## bare AlN(10-10), ordered monolayer of the carboxylic acid C5H10O2 (R-COOH → RCOO* + H*, R = butyl, H* on a surface anion), 4.32 molecules per nm², 2 per cell
rev-vdW-DF2 results
remark: this kind of calculation missed its lab check; such changes were mostly too negative
work function change upon coating (vacuum level shift, no band bending): -0.82 eV

## Al(NH2)Cl2 + NH3 → Al(NH2)2Cl + HCl (gas-phase protonolysis)
ωB97X-D3(BJ) results
length of the newly formed Al–N bond in the first product: 1.76 Å
Mayer's bond order for the new aluminum-nitrogen bond in the first-listed product: 1.23
Hirshfeld charge of Al in the first product: 0.58 e
length of the newly formed H–Cl bond in the second product: 1.28 Å
MBO of the newly formed H–Cl bond in product 2: 0.99

## F_i near the a-HfO2/a-InGa3Zn2O8 interface, 5.4 Å inside a-InGa3Zn2O8 from interface 1, coordinated by 1 Ga (q = +1) or 2 Zn (q = -1)
HSE06 hybrid DFT results
remark: one site in one model; includes a wider rearrangement of the stack; involves a charge at which the stack's own anions bond to each other; the defect moves or rebonds away from this site; this method missed its lab check; includes rebonding
mass-weighted displacement ΔQ between charge states +1 and -1: 19.4 amu^½ Å

## amorphous In-Zn oxide (In:Zn = 1:3), Zn atom (bonded to 5 O; 3.75 Å from the defect) at an O vacancy with one H 4.1 Å away (charge -1; as H on metal; the missing O was bonded to 1 In and 3 Zn; the metals nearest to the vacant site are In at 1.4 Å, Zn at 1.8 Å, Zn at 2.1 Å, Zn at 2.7 Å and Zn at 3.3 Å)
HSE06 on r2SCAN geometries results
remark: such values missed their lab check; a learned potential made the glass; it may ionize in a larger cell; metals trap two of the electrons, and in HSE06 such forms are almost never as stable as charge +1
⁶⁷Zn quadrupolar coupling constant C_Q: -12.9 MHz

## rutile O2Sn, Ca_Sn, charge -1, spin 1/2, about Cs symmetry, nucleus: O with 2 Sn at 2.12 to 2.14 Å and 1 Ca at 2.37 Å, with the most spin
HSE06 hybrid DFT results
principal component of A(¹⁷O) with the smallest absolute value: 80.1 MHz
intermediate-magnitude principal value of the ¹⁷O hyperfine tensor: 84.2 MHz
oxygen-17 hyperfine interaction tensor eigenvalue farthest from zero: -311 MHz
A_iso^core(¹⁷O): 112 MHz

## amorphous Ga-Zn oxide (Ga:Zn = 5:1), O atom (bonded to 3 Ga; 3.36 Å from the defect) at interstitial H (charge -1; as a hydroxyl; nearest metals Ga at 2.4 Å, Ga at 2.5 Å, Ga at 2.5 Å, Ga at 2.7 Å and Ga at 2.9 Å)
HSE06 on r2SCAN geometries results
remark: such values missed their lab check; a learned potential made the glass; metals trap two of the electrons; includes a lasting rearrangement of the glass
¹⁷O quadrupole coupling constant (C_Q): 5.51 MHz

## amorphous In-Zn oxide (In:Zn = 1:2), In atom (with a share of the trapped electrons; neighbours O at 2.19, 2.20, 2.21, 2.26 and 2.28 Å; nearest metal Zn at 2.82 Å; 6.67 Å from the defect) at interstitial H (charge -1; as a hydroxyl; nearest metals Zn at 2.7 Å, In at 2.7 Å, Zn at 2.8 Å, Zn at 3.1 Å and Zn at 3.1 Å)
r2SCAN meta-GGA results
remark: such values missed their lab check, which had only other elements; a learned potential made the glass; it may ionize in a larger cell; metals trap two of the electrons, and in HSE06 such forms are almost never as stable as charge +1; includes a lasting rearrangement of the glass
¹¹⁵In NQCC (C_Q): -119 MHz
quadrupolar asymmetry parameter η_Q: 0.61

## CH3CH(CH3)OH on the hfac-covered Ir(111) surface (1.9 hfac nm⁻²), 1.61 nm² cell, hfac: hexafluoroacetylacetonate
optB88-vdW//rev-vdW-DF2 results
remark: the same calculation in rev-vdW-DF2 missed its lab check on clean surfaces; the clean surface's cell may differ in width
change in adsorption energy relative to the clean surface (positive = weaker binding): -0.24 eV

## otherwise H-saturated Si(110), reaction SiH2Cl2(g) → SiH2Cl* + Cl* (dissociative adsorption) at two top atoms that face each other across a trough (bare Si and bare Si), 1.25 nm² supercell
transition-state theory on r2SCAN+rVV10 results
remark: this method missed its lab check on barriers; a lower path may exist
log10[k(800 °C)/s⁻¹], starting from the adsorbed state: 9.8

## SiO2 on Si0.75Ge0.25(110) pseudomorphic to Si, Si atom (bonded to 1 F at 1.61 Å, 2 Si at 2.34 to 2.35 Å and 1 Ge at 2.35 Å; bonded to the added F; 0.9 Å into the Si0.75Ge0.25 from the interface) at a Si dangling bond (backed by two Si and one Ge) with added F (charge 0; 0.3 Å into the Si0.75Ge0.25 from the interface) in a stack
r2SCAN ΔSCF on HSE06 geometries results
remark: atoms' shifts narrowly missed their lab check; one small model of the interface; the frozen core made Si's shifts 12% too large in test molecules
Si 2p binding energy shift with respect to the same atom without the defect: 1.01 eV

## reconstructed α-cristobalite SiO2(101) bearing NH2, after adsorption of 0.6 HCl/nm², 1.63 nm² supercell
r2SCAN+rVV10 results
remark: the surface is metastable, as it has a lower form
avg. Bader partial charge, added H on 1 N: 0.43 e
mean H-N bond length for added H bonded to 1 N: 1.017 Å

## a-In-Ga-O (cation ratio In:Ga = 1:2), Ga atom (bonded to 5 O; 3.53 Å from the defect) at interstitial H (charge +1; as a hydroxyl; nearest metals Ga at 2.5 Å, In at 2.6 Å, Ga at 2.7 Å, Ga at 2.8 Å and In at 3.2 Å)
LAK on r2SCAN geometries results
remark: such values missed their lab check; a learned potential made the glass
nuclear quadrupole coupling constant C_Q of ⁷¹Ga: 18.9 MHz

## a-HfO2 (6.7 OH/nm²), F atom (bonded to C) of intact adsorbed CH2F2, adsorbate coverage of 0.84 per nm²
HSE06 ΔSCF on r2SCAN+rVV10 geometries results
remark: not checked against measurements; one small patch, and a learned potential made the glass
F 1s XPS chemical shift referenced to the F atom bonded to C in the free CH2F2 molecule: -1.08 eV

## HfO2 on (001) silicon, Si dangling bond (backed by three Si) with added OH (charge 0; 0.5 Å into the amorphous HfO2 from the interface; nearest its centre are O at 0.5 Å, H at 1.0 Å and Si at 1.3 Å) in a stack
PBEsol on HSE06 geometries results
remark: atoms' shifts narrowly missed their lab check; one small model of the interface
Si 2p ΔBE due to the defect (initial state, single atom, r = 4.5 Å from the defect centre): 0.00 eV
O 1s ΔBE due to the defect (initial state, single atom, r = 4.5 Å from the defect centre): -0.03 eV
defect-induced Si 2p XPS binding energy shift in the initial-state approximation, averaged over 3 atoms located 4.6 Å from the center of the defect: -0.02 eV

## Cl* on O-precovered, Co/Si-terminated CoSi(100) (10.2 O/nm²), supercell area of 1.17 nm²
rev-vdW-DF2 results
remark: this method missed its lab check on clean surfaces; the surface itself rearranges; the layer rearranges into a lower form than its reference; may include a further rebuilding of the surface
surface binding energy of the adsorbate, E_b (negative if bound): -3.28 eV
change in adsorption energy relative to the clean surface (positive = weaker binding): 0.17 eV

## 4H-CSi, Cl substituting for C paired with vanadium substituting for Si, 4H polytype, charge +2, spin 1, on the quasi-cubic site of C and the quasi-cubic site of Si, about C3v symmetry, nucleus: Si with 4 C at 1.89 to 1.96 Å, 4.37 Å from the atom with the most spin
DD-PBE0 on HSE06 geometries results
Voronoi spin population of the atom: -0.003 electrons

## Zr (P63/mmc), dissolved Sn
PBEsol on r2SCAN geometries results
remark: the same calculation in r2SCAN missed its lab check on differences between solutes
equilibrium activation enthalpy of vacancy-assisted diffusion, with its most stable site as the zero of energy: 3.03 eV

## Se-doped AlP (F-43m, 3.8×10²⁰ cm⁻³, 1.56% of P sites substituted), periodic charge-neutral doping, pristine r2SCAN lattice constants, SOC not included
TASK on r2SCAN geometries results
remark: not checked against measurements
electron–dopant scattering potential (rms matrix element × cell volume) for states 1.15 Å⁻¹ apart and 0.00 eV from the band edge: 110 eV Å³

## O(2×2)/Ru(0001) surface with hcp-site O at 1/4 ML coverage, C atom (bonded to 3 H and N) of intact adsorbed HNEtMe, adsorbate coverage of 0.99 per nm²
RPBE ΔSCF on r2SCAN+rVV10 geometries results
remark: not checked against measurements
core-level C 1s binding-energy shift (relative to C bonded to 3 H and N in gaseous HNEtMe, after adding the adsorbate-free surface's work function): -0.79 eV

## Nb in place of one Pt atom in the top plane of the Pt(111) surface
BEEF-vdW on rescaled rev-vdW-DF2 geometries results
remark: the same calculation in rev-vdW-DF2 missed its lab check on pure metals
energy to replace one platinum atom with niobium using the elemental solids as reservoirs: -2.27 eV
impurity segregation energy, E(this site) − E(same site type 4.6 Å deep): 1.01 eV

## SiO2 on Si(001), regular Si-Si bond with added F (charge +1; 0.2 Å into the amorphous SiO2 from the interface; nearest its centre are F at 0.1 Å, Si at 1.7 Å and Si at 1.7 Å) in a stack
PBEsol on HSE06 geometries results
remark: atoms' shifts narrowly missed their lab check; one small model of the interface
Si 2p ΔBE due to the defect (initial state, single atom, r = 3.0 Å from the defect centre): 0.44 eV
Si 2p ΔBE due to the defect (initial state, single atom, r = 3.2 Å from the defect centre): 0.49 eV
O 1s ΔBE due to the defect (initial state, single atom, r = 3.5 Å from the defect centre): 0.54 eV
Si 2p ΔBE due to the defect (initial state, single atom, r = 3.5 Å from the defect centre): 0.67 eV
Si 2p ΔBE due to the defect (initial state, single atom, r = 3.7 Å from the defect centre): 0.50 eV
Si 2p ΔBE due to the defect (initial state, single atom, r = 3.9 Å from the defect centre): 0.42 eV

## theta-Al2O3, La_i, minimum-energy geometry along the jump path
HSE06 hybrid DFT results
remark: a rival form or path lies close; not checked against measurements
defect relaxation volume in charge state +3 at E_F = E_VBM: 26.3 Å3
relaxation volume ΔV_rel of the +3 charge state, Fermi energy at the conduction band edge: 48.2 Å3

## magnesium at the coincidence-lattice interface of ruthenium (0001) with the titanium-terminated (111) face of TiN, one solute per 1.01 nm² of interface, lattice-matched at 16:13 surface cells with a 13.9° twist, mismatch strain of 0.3% and 0.3% taken up by TiN
RPBE results
remark: the same calculation in r2SCAN missed its lab check; an idealized interface, with no sites tried inside the TiN; the conductor would break within itself first
Rice-Wang change in work of separation per solute atom, solute on the TiN fracture surface (negative if embrittling): -0.70 eV

## gaseous Mo(CH3N(CH3)NH)I3
ωB97M-V//ωB97X-D3(BJ) results
remark: the singlet is spin-contaminated, so the true gap may be twice this
singlet–triplet splitting E(S) − E(T): 31.7 kJ/mol